When an In atom (bonded to 5 O; 3.28 Å from the defect) at interstitial H (charge -1; as H on metal; nearest metals Zn at 1.6 Å, Zn at 1.7 Å, Ga at 3.1 Å, In at 3.3 Å and In at 3.3 Å) in non-crystalline In–Ga–Zn oxide with [In]:[Ga]:[Zn] = 3:1:2 is calculated with r2SCAN (remark: not checked against measurements; a learned potential made the glass; usually not the lowest form at this charge; without the cell's charged background, about 0.2 eV higher per unit of positive charge; with the core hole its sign may differ), the In 1s binding energy shift in the initial-state approximation, relative to the In mean in the pristine film is -0.12 eV and the initial-state chemical shift of the In 1s XPS binding energy from the same atom's defect-free value is -0.02 eV.

We ran r2SCAN+rVV10 on Lu-doped wurtzite GaN with Lu on 8.33% of cation sites ((0001) film, +1% biaxial strain, one Ga44Lu4N48 SQS) (remark: not checked against measurements) and found that its √(C33^D/ρ) is 7.21 km/s.

We ran HSE06 on the v(N)-Ca(Ga) associate in alpha-GaN (spin magnetic moments of 1 and 0 μB in charge states +1 and 0, respectively) (remark: such values missed their lab check) and found that its relaxation energy in charge state +1, from the equilibrium geometry of charge state 0 is 0.85 eV, its Huang–Rhys S of the final charge state +1 after a vertical transition at the geometry of charge state 0 is 37, its accepting-mode phonon energy ħΩ for charge state +1, along the +1/0 configuration coordinate is 20 meV, its relaxation energy in charge state 0, from the equilibrium geometry of charge state +1 is 0.96 eV, its Huang–Rhys S of the final charge state 0 after a vertical transition at the geometry of charge state +1 is 38 and its accepting-mode phonon energy ħΩ for charge state 0, along the +1/0 configuration coordinate is 23 meV.

We ran PBEsol on randomly distributed substitutional S on C sites in C1 W1 (P-6m2) (c = 2.9/100 per lattice site, or 6% relative to C sites only) and found that its typical S–S nearest-neighbor distance is 5.24 Å, its typical distance d(S–C) to the closest C atom is 2.84 Å, its typical distance d(S–W) to the closest W atom is 2.29 Å, its typical C–C nearest-neighbor distance is 2.84 Å, its typical distance d(C–W) to the closest W atom is 2.17 Å and its typical W–W nearest-neighbor distance is 2.81 Å.

When the reaction H(g) + H* → H2(g) (abstraction by a radical) at a surface Si atom on H-terminated 4H-SiC(0001) (0.98 nm² supercell) is calculated with ωB97M-V//r2SCAN+rVV10 with a CCSD(T) cluster correction (remark: not checked against measurements), the adsorption energy of the reactant before it reacts (negative values mean binding) is 0.02 eV, the net reaction energy including product desorption, from separated reactants to separated products is -0.61 eV, the pre-desorption reaction energy, from separated reactants to adsorbed products is -0.66 eV and the product desorption energy is 0.05 eV.

We ran RPBE ΔSCF on r2SCAN+rVV10 geometries on an Al atom (in C4H10Al; bonded to 2 C, and to 2 O of the surface) of reacted AlEt3 (split into C4H10Al (on O) and C2H5 (on Mo)) on Mo(110), with half a layer of O in threefold hollows (2×1) (coverage 0.89 per nm²) (remark: its lab check passed, but had no case like this; its calibration, in a metal, may not carry over; other products may be lower) and found that its Al 2p3/2 core-level binding energy relative to EF (calibrated against one experimental peak) is 73.09 eV.

We ran HSE06-D3(BJ)//r2SCAN+rVV10 on the etch step (*O)3SiCl + HCl(g) → (*O)2SiCl2 + *OH (HCl breaking the Si-O back bond) on a-SiO2 with 4.1 surface OH sites per nm² (Si site, reactant r(Si-O) = 1.61, 1.62, 1.64 Å and r(Si-Cl) = 2.04 Å, rupture of the 1.64 Å bond, A_cell = 1.45 nm²) (remark: one patch of a glass that a learned potential made; one site of one small amorphous model; the reference surface relaxed to a lower form; the surface is metastable, as it has a lower form) and found that its calculated band gap of the thin slab before the reaction step, including surface states is 7.37 eV, its vacuum-referenced highest occupied eigenvalue of the slab prior to the step is -8.89 eV, its vacuum-aligned LUMO level of the starting slab is -1.52 eV, its calculated band gap of the thin slab at the transition state, including surface states is 6.30 eV and its calculated electronic gap of the thin slab model with surface-bound products, counting surface states is 7.35 eV.

When the reaction TiBr2* → TiBr* + Br* on Si-terminated TiSi(210) (axes b < c < a) is calculated with r2SCAN+rVV10//rev-vdW-DF2 (remark: the same calculation in rev-vdW-DF2 missed its lab check; the saddle has no imaginary mode on a rigid slab; the top lies below the separated reactants or products), the transition-state energy relative to the adsorbed reactant is 0.88 eV.

We ran r2SCAN on an O atom (bonded to 2 Ga and 1 Zn; 3.27 Å from the defect) at an O vacancy holding one H (charge +1; as H on metal; the missing O was bonded to 3 Ga; nearest metals Ga at 1.7 Å, Ga at 1.8 Å, Ga at 2.2 Å, Ga at 3.5 Å and Ga at 3.5 Å) in amorphous oxide of Ga and Zn in the atomic ratio 5:1 (remark: such values missed their lab check; a learned potential made the glass) and found that its NQCC C_Q for ¹⁷O is 4.16 MHz and its EFG tensor asymmetry is 0.39.

We ran HSE06 on oxygen-vacancy–nitrogen complex near the interface of an amorphous SiO2 film on amorphous InGaZnO4 (2.2 Å into the a-InGaZnO4 from interface 1) (remark: one site in one model; the glass itself may hold the carrier; includes a wider rearrangement of the stack; this method missed its lab check) and found that its Fermi level above the amorphous InGaZnO4 VBM at which charge states +2 and -1 have equal formation energy is 1.88 eV.

When AlF(ads) on Ir(111) (supercell area of 1.03 nm²) is calculated with rev-vdW-DF2 (remark: not checked against measurements), the average E_ads at 1.0 adsorbates/nm², negative for exothermic adsorption is -3.39 eV, the average E_ads at 3.9 adsorbates/nm², negative for exothermic adsorption is -3.67 eV, the average E_ads at 7.8 adsorbates/nm², negative for exothermic adsorption is -3.63 eV, the average E_ads at 11.6 adsorbates/nm², negative for exothermic adsorption is -3.45 eV, the average E_ads at 12.6 adsorbates/nm², negative for exothermic adsorption is -3.31 eV and the average E_ads at 13.6 adsorbates/nm², negative for exothermic adsorption is -3.22 eV.

When inward diffusion of B at the Ru/Si-terminated CsCl-type RuSi(110) surface (1.4 B atoms/nm², from the lowest-energy site within 2.15 Å below the surface to the lowest-energy site at a depth of 2.15–4.3 Å) is calculated with r2SCAN+rVV10 on rescaled rev-vdW-DF2 geometries (remark: not checked against measurements; a host atom moved far off its site), the overall activation energy (no ZPE) is 3.25 eV.